First-principles data

* Hf3Ta2NbC6 in P-1, neutral Ta vacancy, 24-atom cell, from the pure elements: r2SCAN meta-GGA defect formation energy 6.72 eV